Calculated properties

compound; symmetry; functional; result
Ga2Ce; P6/mmm; r²SCAN; "n(Ce 5d) per atom summed over filled states 2.1; occupied Ce 5d band center relative to the Fermi level -1.74 eV; n(Ce 4f) per atom summed over filled states 1.1; occupied Ce 4f band center relative to the Fermi level -0.20 eV; n(Ga 4s) per atom summed over filled states 1.0; occupied Ga 4s band center relative to the Fermi level -6.74 eV"
yttrium monotelluride; P-6m2; r²SCAN+rVV10; "n(Y 4d) per atom summed over filled states 2.2; n(Te 5s) per atom summed over filled states 1.6; occupied Te 5s band center relative to the Fermi level -12.18 eV; n(Te 5p) per atom summed over filled states 4.5; occupied Te 5p band center relative to the Fermi level -3.82 eV"
Ti3Ge; I-4; r²SCAN; "n(Ti 3d) per atom summed over filled states 2.9; occupied Ti 3d band center relative to the Fermi level -1.15 eV; n(Ge 4s) per atom summed over filled states 1.4; occupied Ge 4s band center relative to the Fermi level -9.08 eV; n(Ge 4p) per atom summed over filled states 3.4; occupied Ge 4p band center relative to the Fermi level -2.93 eV"
DySmNBrCl2; C2/m; r²SCAN+rVV10; "n(Br 4p) per atom summed over filled states 5.4; occupied Br 4p band center relative to the valence band maximum -2.37 eV; n(Cl 3p) per atom summed over filled states 5.4; occupied Cl 3p band center relative to the valence band maximum -3.71 eV"
In2IrRh; Pmmm; r²SCAN; "n(In 5p) per atom summed over filled states 2.0; occupied In 5p band center relative to the Fermi level -4.39 eV"
Zn3PtNb2; P63/mmc; r²SCAN; "n(Nb 4d) per atom summed over filled states 4.6; occupied Nb 4d band center relative to the Fermi level -1.67 eV; n(Pt 5d) per atom summed over filled states 9.0; occupied Pt 5d band center relative to the Fermi level -3.89 eV; n(Zn 3d) per atom summed over filled states 9.9; occupied Zn 3d band center relative to the Fermi level -7.38 eV"
ordered Li2AuIn0.5Al0.5; P-4m2; r²SCAN; "n(Au 5d) per atom summed over filled states 9.7; occupied Au 5d band center relative to the Fermi level -5.01 eV; n(In 5s) per atom summed over filled states 1.4; occupied In 5s band center relative to the Fermi level -5.69 eV; n(In 5p) per atom summed over filled states 2.8; occupied In 5p band center relative to the Fermi level -2.33 eV"
AgPd2Y4; R-3m; r²SCAN; "n(Y 4d) per atom summed over filled states 2.0; occupied Y 4d band center relative to the Fermi level -1.89 eV; n(Pd 4d) per atom summed over filled states 9.3; occupied Pd 4d band center relative to the Fermi level -3.50 eV; n(Ag 4d) per atom summed over filled states 9.7; occupied Ag 4d band center relative to the Fermi level -5.45 eV"
Y5Si4; P21/c; r²SCAN; "n(Y 4d) per atom summed over filled states 2.1; occupied Y 4d band center relative to the Fermi level -2.12 eV; n(Si 3p) per atom summed over filled states 3.1; occupied Si 3p band center relative to the Fermi level -2.46 eV"
La3RhIrPtSn3; P-6; r²SCAN; "n(Sn 5p) per atom summed over filled states 2.7; occupied Sn 5p band center relative to the Fermi level -2.66 eV"
Sn2PdRhBa; I-4m2; r²SCAN; "n(Sn 5s) per atom summed over filled states 1.5; occupied Sn 5s band center relative to the Fermi level -7.58 eV; n(Sn 5p) per atom summed over filled states 2.9; occupied Sn 5p band center relative to the Fermi level -2.72 eV"
Ga4La3Si2; C2/m; r²SCAN; "n(Ga 4p) per atom summed over filled states 2.2; occupied Ga 4p band center relative to the Fermi level -2.91 eV; n(Si 3p) per atom summed over filled states 2.8; occupied Si 3p band center relative to the Fermi level -3.11 eV"
Pt2NdGe2; I4/mmm; r²SCAN; "n(Nd 5d) per atom summed over filled states 2.1; occupied Nd 5d band center relative to the Fermi level -2.72 eV; n(Pt 5d) per atom summed over filled states 9.0; occupied Pt 5d band center relative to the Fermi level -3.75 eV; n(Ge 4s) per atom summed over filled states 1.4; occupied Ge 4s band center relative to the Fermi level -9.62 eV"
sodium yttrium diphosphate; P21; r²SCAN; "n(Y 4d) per atom summed over filled states 1.1; occupied Y 4d band center relative to the valence band maximum -3.26 eV; n(P 3p) per atom summed over filled states 1.1; occupied P 3p band center relative to the valence band maximum -4.84 eV; n(O 2p) per atom summed over filled states 5.0; occupied O 2p band center relative to the valence band maximum -2.44 eV"
C7H11N3O3; P-1; r²SCAN+rVV10; "n(C 2p) per atom summed over filled states 2.8; occupied C 2p band center relative to the valence band maximum -4.38 eV; n(H 1s) per atom summed over filled states 0.7; occupied H 1s band center relative to the valence band maximum -5.39 eV; n(O 2p) per atom summed over filled states 4.5; occupied O 2p band center relative to the valence band maximum -3.88 eV"
SnPt6Hf; P4/mmm; r²SCAN; "n(Hf 5d) per atom summed over filled states 2.9; occupied Hf 5d band center relative to the Fermi level -4.10 eV; n(Pt 5d) per atom summed over filled states 9.0; occupied Pt 5d band center relative to the Fermi level -3.66 eV; n(Sn 5s) per atom summed over filled states 1.4; occupied Sn 5s band center relative to the Fermi level -8.36 eV"
CoSr2C4; P-1; r²SCAN; "n(Co 3d) per atom summed over filled states 7.8; occupied Co 3d band center relative to the valence band maximum -1.58 eV; n(C 2p) per atom summed over filled states 3.4; occupied C 2p band center relative to the valence band maximum -4.30 eV"
ZnTi2Zr; P4/mmm; r²SCAN; "n(Zr 4d) per atom summed over filled states 3.5; occupied Zr 4d band center relative to the Fermi level -1.43 eV; n(Ti 3d) per atom summed over filled states 3.0; occupied Ti 3d band center relative to the Fermi level -1.13 eV; n(Zn 3d) per atom summed over filled states 9.9; occupied Zn 3d band center relative to the Fermi level -6.85 eV"
Ru3NdB2; P6/mmm; r²SCAN; "n(Nd 5d) per atom summed over filled states 2.1; occupied Nd 5d band center relative to the Fermi level -2.44 eV; n(Ru 4d) per atom summed over filled states 7.2; occupied Ru 4d band center relative to the Fermi level -2.50 eV; n(B 2p) per atom summed over filled states 2.3; occupied B 2p band center relative to the Fermi level -3.72 eV"
Bi3InLa; P21/m; r²SCAN+rVV10; "n(In 5p) per atom summed over filled states 1.5; n(Bi 6s) per atom summed over filled states 1.8; occupied Bi 6s band center relative to the Fermi level -10.82 eV; n(Bi 6p) per atom summed over filled states 3.2; occupied Bi 6p band center relative to the Fermi level -2.49 eV"
UPa2Na2Se6; C2/m; r²SCAN+rVV10; "n(Se 4p) per atom summed over filled states 4.5; occupied Se 4p band center relative to the valence band maximum -3.58 eV"
La5GeBi2; Pnma; r²SCAN+rVV10; "n(La 5d) per atom summed over filled states 2.1; occupied La 5d band center relative to the Fermi level -1.71 eV; n(La 4f) per atom summed over filled states 0.1; occupied La 4f band center relative to the Fermi level -1.42 eV; n(Ge 4s) per atom summed over filled states 1.3; occupied Ge 4s band center relative to the Fermi level -7.93 eV"
C17H12F4O; P-1; r²SCAN+rVV10; "n(F 2p) per atom summed over filled states 5.2; occupied F 2p band center relative to the valence band maximum -6.77 eV"
Ga4Ni8Sc3; Fm-3m; r²SCAN; "n(Ga 4p) per atom summed over filled states 2.7; occupied Ga 4p band center relative to the Fermi level -3.34 eV"
C14H12BrNO2; Pc; r²SCAN+rVV10; "n(C 2p) per atom summed over filled states 2.7; occupied C 2p band center relative to the valence band maximum -5.46 eV; n(H 1s) per atom summed over filled states 0.6; occupied H 1s band center relative to the valence band maximum -6.31 eV; n(O 2p) per atom summed over filled states 4.4; occupied O 2p band center relative to the valence band maximum -5.04 eV"
Sn2AuCuSe4; Fmm2; r²SCAN+rVV10; "n(Cu 3d) per atom summed over filled states 9.7; occupied Cu 3d band center relative to the Fermi level -2.33 eV; n(Au 5d) per atom summed over filled states 9.6; occupied Au 5d band center relative to the Fermi level -3.70 eV; n(Sn 5s) per atom summed over filled states 1.7; occupied Sn 5s band center relative to the Fermi level -6.52 eV"
La5PtGe2; Pbam; r²SCAN; "n(Ge 4s) per atom summed over filled states 1.4; occupied Ge 4s band center relative to the Fermi level -7.74 eV; n(Ge 4p) per atom summed over filled states 3.0; occupied Ge 4p band center relative to the Fermi level -1.57 eV"
Ga2AuMg; Cmcm; r²SCAN; "n(Au 5d) per atom summed over filled states 9.5; occupied Au 5d band center relative to the Fermi level -5.87 eV; n(Ga 4s) per atom summed over filled states 1.3; occupied Ga 4s band center relative to the Fermi level -6.72 eV; n(Ga 4p) per atom summed over filled states 2.6; occupied Ga 4p band center relative to the Fermi level -3.83 eV"
NpAgTlSe3; Cmcm; r²SCAN+rVV10; "n(Np 5f) per atom summed over filled states 4.0; occupied Np 5f band center relative to the valence band maximum -0.82 eV; n(Se 4p) per atom summed over filled states 4.5; occupied Se 4p band center relative to the valence band maximum -2.11 eV"
Ba2CaGa2P4; C2/m; r²SCAN+rVV10; "n(Ba 5p) per atom summed over filled states 6.0; occupied Ba 5p band center relative to the valence band maximum -13.44 eV; n(Ga 4s) per atom summed over filled states 1.0; occupied Ga 4s band center relative to the valence band maximum -7.39 eV; n(Ga 4p) per atom summed over filled states 1.9; n(P 3p) per atom summed over filled states 4.4"
NbPdPtAl; P4mm; r²SCAN; "n(Al 3p) per atom summed over filled states 2.2; occupied Al 3p band center relative to the Fermi level -5.00 eV"
Ca8AsP3Br4; R-3m; r²SCAN+rVV10; "n(Br 4p) per atom summed over filled states 5.7; occupied Br 4p band center relative to the valence band maximum -4.55 eV"